Computed values

Compound & System & Theory & Remark & Absolute IR intensity A per cell (E-field perpendicular to the surface) [km/mol] \\
\hline
H/Si(100)-(2×1) at 1 ML coverage (one H on each dimerized Si) & band of the antisymmetric deformation of CH3 bonded to Si (6 modes per cell) at the reacting site after the step Si-H* + SiMe3(NMe2) → Si-SiMe3* + HNMe2, 1.2 nm² surface cell & PBEsol & not checked against measurements; the product may have lower forms & 6.7 \\
Q³ α-cristobalite SiO$_2$(101) surface (4.9 SiOH nm⁻²) & band of the bend of OH bonded to Si (mixed with the Si-O stretch of OH bonded to Si; motion of the slab's own bonds; the higher in wavenumber of 2 such; one mode per cell) at the reacting site after the step O-HfCl3* + H2O → O-HfCl2(OH)* + HCl (earlier: HfCl4 binds at O-H and loses Cl as HCl), 1.6 nm² surface cell & r2SCAN+rVV10 & not checked against measurements; the product may have lower forms & 2.6 \\